First-principles data

Task: estimate the r2SCAN result for Cu substituting for Ag in ScPt2Ag (I4/mmm) (1 in 8).
Answer: substitution energy E_sub -0.23 eV

Q: What does LDA give for Sn4SbAs2 (I-42m)?
A: The calculated band gap E_g is 0.00 eV.

Q: What does PBEsol give for La incorporated on the Y sublattice (La_Y) in y-YDS (1 out of 8) (remark: doubtful: the cell isn't fully relaxed)?
A: The substitution energy E_sub is 0.39 eV.

Q: What does SG4 give for the (100) surface of Sc2SnO2 (I4/mmm) (5.3 Å film)?
A: The DOS within ~0.2 eV of E_F is 0.400 states/eV per atom.

Q: What does HISS give for the (100) surface of In3AsSSe2 (Pmn21) (8.2 Å film)?
A: The calculated band gap E_g is 2.29 eV.

Q: What does SevenNet-0 (machine-learned potential) give for SrTiNiAs2 (I-4m2)?
A: The lowest optical phonon frequency at Γ (imaginary shown as negative) is 66.20 1/cm.

Task: estimate the r2SCAN+rVV10 result for NaH3Co2Mo2O10 (C2/m).
Answer: largest atomic spin magnetic moment 2.652 μ_B

Task: estimate the MACE-MPA-0 (machine-learned potential) result for W4Sn2TeS7Se4 (P1) (remark: doubtful: it includes the strain energy of another functional's geometry).
Answer: enthalpy of mixing ΔH_mix from the Cm end members W2SnS4Se2 and W2SnTe4Se2 4.039 meV/atom